First-principles data

At the DFT-PBEsol level, RbAgS3 (C2/c) shows a cell volume per atom of 25.7 Å^3/atom.
According to PET-OMat-S (machine-learned potential), In4Ga2SbP5 (C2/m) has a cell volume per atom of 21.0 Å^3/atom.
According to HSE12s, ordered Hg0.5Zn0.5Se (I-42d, no. 122) has a cell volume per atom of 25.9 Å^3/atom.
According to MACE-MPA-0+D3(BJ) (machine-learned potential), ordered IrSbTe0.25S0.75 (R3, no. 146) has a cell volume per atom of 19.4 Å^3/atom.